Calculated properties

Task: estimate the HSE06+D3 result for Na2HfI6 (R-3).
Answer: lowest optical phonon frequency at Γ (imaginary shown as negative) 24.12 1/cm